Computed values

| Compound | Space group | System | Functional | Remark | Result | observed |
|---|---|---|---|---|---|---|
| rock-salt HfN | Fm-3m | (001) surface, 6.7 Å film | MACE-MPA-0 (machine-learned potential) | - | specific surface energy 1.43 J m⁻² | - |
| TaMoAs2I2 | Cm | sheet, 1 layer | rev-vdW-DF2 | doubtful: it includes the strain energy of another functional's geometry | formation enthalpy 0.03 eV per atom | - |
| CoNi2Si6 | Immm | - | SevenNet-l3i5 (machine-learned potential) | - | volume per atom 13.1 Å3/atom | - |
| rhombohedral ordered InP0.5As0.5 | R3m | - | HSE | - | calculated electronic band gap 0.59 eV | - |
| InAl2Sb3 | I-4m2 | (100) surface, 8.9 Å film | GGA-PBEsol | - | EA 4.12 eV | - |
| monoclinic ordered TiSi0.5Ge0.5 | C2/m | - | GGA-PBEsol | - | DOS within ~0.2 eV of EF 0.535 states/eV per atom; Fermi-surface average of vF 3.400 10⁵ m/s | - |
| monoclinic Si2CGe | Cm | - | GGA-PBEsol | - | shortest interatomic distance 1.898 Å | - |
| As2Se3 | P21/c | sheet, 1 layer | LDA | - | EA 4.09 eV | - |
| ThCr2Si2-type Ir2YSi2 | - | - | r²SCAN | - | DOS within ~0.2 eV of EF 0.308 states/eV per atom | - |
| LuLaTe6 | - | sheet, under +2.4% of biaxial strain in its plane | LDA+SOC | - | work function φ 5.24 eV | - |
| monoclinic PtSnSe4 | C2/m | sheet, 2-layer | rev-vdW-DF2 | - | average nearest-neighbor distance ⟨dNN⟩ 2.569 Å; z_max − z_min of the atomic positions 8.704 Å; average layer spacing d_avg 5.662 Å | - |
| L10 FePt | P4/mmm | (110) surface, 7.6 Å film | GGA-PBE | - | work function φ 4.93 eV | - |
| β-silicon nitride (0001) | - | 4.4 Å thin film | r2SCAN+D3(BJ) | doubtful: it includes the strain energy of another functional's geometry | specific surface energy 3.37 J m⁻² | Si3N4 (phase not stated): mean surface energy = 1.8 J/m² (powder, clean, not oxidised) |
| Ga5P3As2 | R3m | (11-20) surface, 7.9 Å film | r2SCAN+D4 | - | EA 4.00 eV | - |
| Sc2Ta2Al3GaSi4 | C2 | - | PET-OMAD-S (machine-learned potential) | - | formation enthalpy -0.36 eV per atom | - |
| hexagonal CoRh (11-20) | P-6m2 | 5.2 Å thin film | GGA-PBEsol | - | average nearest-neighbor distance ⟨dNN⟩ 2.434 Å; vertical distance between the film's topmost and bottommost nuclei 3.948 Å; shortest interatomic distance 2.385 Å | - |